First-principles data

Formula & Symmetry & System & Method & Remark & Result \\
\hline
AgHgSe & C2/m & (201) surface & PET-MAD, on structures that it relaxed and DFT didn't & on (201), S next to Ag and Hg, H to Se & barrier to splitting gaseous H2S by a learned potential, which relaxed the structures 0.69 eV; barrier to splitting adsorbed H2S by a learned potential, which relaxed the structures 1.09 eV; transition-state energy for splitting H2S by a learned potential, which relaxed the structures 0.69 eV; energy of H2S's fragments side by side by a learned potential, which relaxed the structures 0.41 eV \\
orthorhombic NbWNi6 & Pmm2 & (001) surface & PET-MAD, on structures that it relaxed and DFT didn't & on the first side of (001), with the saddle 0.76 eV below the gas & barrier to splitting gaseous H2S by a learned potential, which relaxed the structures 0.00 eV \\